First-principles data

At the r2SCAN+rVV10 level, ordered MgTe₀.₈S₀.₂ (space group I4̄, no. 82) shows a shear modulus μ of 14 GPa and a tensile modulus of 39 GPa.

According to r²SCAN, Sc3IrAg2 (space group P-3m1) has a shear modulus μ of 37 GPa and a tensile modulus of 100 GPa.

According to r²SCAN, germania (space group I4̄2d, no. 122) has a shear modulus μ of 19 GPa and a tensile modulus of 47 GPa. In experiments on GeO2 (amorphous, vitreous), the Young's modulus is 45 GPa (77 K). In experiments on GeO2 (rutile structure, P42/mnm), the shear modulus is 150.8 GPa (298 K, isotropic average).

According to r²SCAN, Ca₃In₂O₆ (space group Pbam, no. 55) has a shear modulus μ of 54 GPa and a tensile modulus of 139 GPa.

At the r²SCAN level, ZnIn₅ (space group I4/mcm, no. 140) shows a shear modulus μ of 4 GPa and a tensile modulus of 13 GPa.

According to r²SCAN, copper disulfide (space group Pnnm, no. 58) has a shear modulus μ of 35 GPa and a tensile modulus of 92 GPa.

According to r²SCAN, B1 aluminum nitride has a shear modulus μ of 240 GPa and a tensile modulus of 558 GPa. Experimentally, AlN (P63mc) has a shear modulus of 127 GPa (typical polycrystalline ceramic, density 3.23 g/cm3) and a Young's modulus of 340 GPa (98% AlN ceramic).

According to r²SCAN, Sc2InAl (space group Fm-3m) has a shear modulus μ of 33 GPa and a tensile modulus of 86 GPa.